{"formula": "interface between Ni3Al and AlGaN2(0001)", "xc": "r2SCAN", "γ_int [J/m^2]": 2.01}
{"formula": "ZnSnSb2(110) on a GaSb(110) substrate", "xc": "r2SCAN+rVV10", "remark": "not checked against measurements", "valence band offset Ev(ZnSnSb2) − Ev(GaSb) [eV]": 0.05, "conduction band offset Ec(ZnSnSb2) − Ec(GaSb) [eV]": -0.19}
{"formula": "P42/nmc ZrO2(001) on I4mm Pb2ZrTiO6(110) [perovskite (100)]", "xc": "r2SCAN+rVV10", "work of separation (WoS) [J/m^2]": 1.64, "shortest nearest-neighbor distance across the interface [angstrom]": 1.91, "interfacial dipole shift [eV]": 1.11}
{"formula": "interface between NiSi2 and Cd2SeTe(001)", "xc": "r2SCAN", "γ_int [J/m^2]": 1.06}